DFT results

[PBEsol] S substituting for Si at the (101) twin boundary in MnP-type NiSi, one solute atom per 1.01 nm² (remark: not checked against measurements; the fracture surfaces are metastable): change in ideal work of separation per segregant atom, Rice-Wang thermodynamic model, segregant at its most favourable site on either fracture surface (negative if embrittling) = -2.06 eV
[PBEsol] Al substituting for Si at the coincidence interface of tetragonal WSi2(110) with Ti-terminated TiN(111), one solute atom per 0.71 nm², matched at 4:9 surface cells, rotated by 0.2°, TiN strained by 1.2% and 0.4% (remark: the same calculation in r2SCAN missed its lab check; an idealized interface, with no sites tried inside the TiN; the conductor would break within itself first): effect of solute on work of separation, per solute atom, Rice-Wang (positive = cohesion-enhancing, negative = embrittling), TiN-side fracture surface carrying the solute = 1.45 eV
[PBEsol] H interstitial at the Σ5 (310)/[001] symmetric tilt GB in CoSi2 (fluorite structure), solute concentration at the boundary of 1 atom/0.89 nm² (remark: not checked against measurements; the fracture surfaces are metastable): change in ideal work of separation per segregant atom, Rice-Wang thermodynamic model, segregant at its most favourable site on either fracture surface (negative if embrittling) = -0.47 eV
[PBEsol] O impurity at the (20-21) symmetric tilt boundary with [1-210] tilt axis in hexagonal close-packed Ru, solute concentration at the boundary of 1 atom/0.72 nm² (remark: only its sign in r2SCAN was checked against measurements): Rice-Wang change in work of separation per solute atom, solute left in its as-cleaved position (negative if embrittling) = -3.01 eV
[PBEsol] H solute atom at the [001] symmetric tilt Σ5 (310) grain boundary in face-centred cubic Rh, solute concentration at the boundary of 1 atom/0.91 nm² (remark: only its sign in r2SCAN was checked against measurements): change in ideal work of separation per segregant atom, Rice-Wang thermodynamic model, segregant at its most favourable site on either fracture surface (negative if embrittling) = -0.45 eV
[r2SCAN] S substituting for Ni at the Σ11 (113)[1-10] symmetric tilt grain boundary in fluorite NiSi2, one solute atom per 0.72 nm² (remark: not checked against measurements): Rice-Wang change in work of separation per solute atom, solute left in its as-cleaved position (negative if embrittling) = -2.07 eV, segregation-induced change in ideal work of fracture per unit area, solute staying at its as-cleaved site = -0.46 J m⁻², as-cleaved fracture-surface segregation energy relative to substitutional solute in bulk NiSi2 (negative = attractive) = -4.05 eV
[r2SCAN] RuAl (CsCl prototype), Σ5 (310)[001] symmetric tilt GB, Si on Al site, solute concentration at the boundary of 1 atom/0.84 nm² (remark: not checked against measurements): change in ideal work of separation per segregant atom, Rice-Wang thermodynamic model, segregant at its most favourable site on either fracture surface (negative if embrittling) = 0.12 eV, Δ(2γ_int), solute at its most stable site on either fracture surface = 0.02 J m⁻², free-surface segregation energy ΔE_seg^FS in RuAl, relative to the solute on a substitutional bulk site, for the most stable site on either fracture surface (negative = segregation favored) = -0.16 eV
[RPBE] zinc impurity at the CSL Σ3 (112)[1-10] symmetric tilt boundary in face-centred cubic copper, solute concentration at the boundary of 1 atom/0.63 nm² (remark: only its sign in r2SCAN was checked against measurements): change in ideal work of separation per segregant atom, Rice-Wang thermodynamic model, segregant at its most favourable site on either fracture surface (negative if embrittling) = -0.19 eV
[RPBE] F at the coincidence boundary between Ir (111) and TiN (001), 1 solute per 1.02 nm², 16:11 surface unit cell match, twist angle 4.3°, TiN strain 3.6% and 0.3% (remark: the same calculation in r2SCAN missed its lab check; an idealized interface, with no sites tried inside the TiN): effect of solute on work of separation, per solute atom, Rice-Wang (positive = cohesion-enhancing, negative = embrittling), TiN-side fracture surface carrying the solute = -3.56 eV
[RPBE] zinc at the commensurate interface between Cu(111) and the Ta-terminated (0001) surface of trigonal Ta2N, 1 solute per 0.72 nm², 13:9 surface unit cell match, twist angle 13.9°, Ta2N strain -1.2% and -1.2% (remark: the same calculation in r2SCAN missed its lab check; an idealized interface, with no sites tried inside the Ta2N; the conductor would break within itself first): Rice-Wang ΔW_sep per solute, solute retained on the cleaved Cu surface (< 0 embrittling) = -0.12 eV
[r2SCAN] Cl substituting for Mo at the (103)[010] symmetric tilt grain boundary in C11b MoSi2, one solute atom per 0.99 nm² (remark: not checked against measurements): change in ideal work of separation per segregant atom, Rice-Wang thermodynamic model, segregant at its most favourable site on either fracture surface (negative if embrittling) = -6.10 eV, Δ(2γ_int), solute at its most stable site on either fracture surface = -0.99 J m⁻², free-surface segregation energy ΔE_seg^FS in MoSi2, relative to the solute on a substitutional bulk site, for the most stable site on either fracture surface (negative = segregation favored) = -7.06 eV
[r2SCAN] P segregant at the coincidence interface between Rh(111) and β-Si3N4(0001), 1 solute per 1.56 nm², 25:3 surface unit cell match, twist angle 30°, Si3N4 strain 2% and 2% (remark: this method missed its lab check; an idealized interface, with no sites tried inside the Si3N4; the host has moments that may be an artifact; may not be fully relaxed; includes a transfer of charge that parted faces wouldn't have): effect of solute on work of separation, per solute atom, Rice-Wang (positive = cohesion-enhancing, negative = embrittling), Si3N4-side fracture surface carrying the solute = 2.01 eV, W_sep(segregated) − W_sep(clean) per unit area, solute on the Si3N4 fracture surface = 0.21 J m⁻²
[RPBE] W at the coincidence interface of Cu(111) with bcc Ta(110), one solute atom per 0.78 nm², matched at 14:10 surface cells, rotated by 10.2°, Ta strained by 3.1% and -2.7% (remark: the same calculation in r2SCAN missed its lab check; an idealized interface, with no sites tried inside the Ta; the conductor would break within itself first): Rice-Wang ΔW_sep per solute, solute retained on the cleaved Cu surface (< 0 embrittling) = 1.06 eV
[RPBE] N solute atom at the [001] symmetric tilt Σ5 (210) grain boundary in face-centred cubic Ir, solute concentration at the boundary of 1 atom/0.83 nm² (remark: only its sign in r2SCAN was checked against measurements; the fracture surfaces are metastable): change in ideal work of separation per segregant atom, Rice-Wang thermodynamic model, segregant at its most favourable site on either fracture surface (negative if embrittling) = -2.22 eV
[RPBE] RhAl (CsCl prototype), Σ5 (310)[001] symmetric tilt GB, Ta on Rh site, solute concentration at the boundary of 1 atom/0.84 nm² (remark: not checked against measurements): Rice-Wang change in work of separation per solute atom, solute left in its as-cleaved position (negative if embrittling) = 0.88 eV
[r2SCAN] Ti_Al at the Σ3 (111)[1-10] STGB in CsCl-type NiAl, solute concentration at the boundary of 1 atom/0.57 nm² (remark: not checked against measurements): change in ideal work of separation per segregant atom, Rice-Wang thermodynamic model, segregant at its most favourable site on either fracture surface (negative if embrittling) = -0.04 eV, Δ(2γ_int), solute at its most stable site on either fracture surface = -0.01 J m⁻², free-surface segregation energy ΔE_seg^FS in NiAl, relative to the solute on a substitutional bulk site, for the most stable site on either fracture surface (negative = segregation favored) = -0.40 eV